DFT results

Ir3Sc4 (R-3m), (0001) face, t_film = 21.9 Å
functional: HSE06
electron work function: 2.91 eV

Si2C (I41/amd), (110) face, t_film = 6.9 Å
functional: HSE03
remark: doubtful: it includes the strain energy of another functional's geometry
surface energy γ: 2.16 J/m^2

Pt7Ru5 (Cm), neutral Ru monovacancy (site 1 of 5), 36-atom supercell, Pt-rich conditions
functional: MACE-MPA-0 (machine-learned potential)
formation energy E_f: 1.06 eV

HfSi2, film with its surfaces parallel to the (0001) planes, thickness of about 11 Å, with substitution of the outermost Hf by V
functional: HSEsol
net magnetic moment μ: 0.25 μB/atom

Zr3O (R-3c), Bi substituting for Zr, 1 in 24
functional: r²SCAN+SOC
density of electronic states g(E) within roughly 0.4 eV on either side of the Fermi level: 0.597 states/eV per atom

RhIrSr6 (Amm2), neutral interstitial C atom, 24-atom cell, μi = μi(pure element)
functional: r²SCAN+D3(BJ)
remark: doubtful
formation energy E_f: 0.73 eV

Mn2MgO8 (P-3m1)
functional: r²SCAN+rVV10
effective mass of electrons: 2.85 m₀

CuAg2Au5 (I4/mmm), (100) face, t_film = 4.0 Å
functional: HSE06
remark: doubtful: it includes the strain energy of another functional's geometry
surface energy γ: 1.03 J/m^2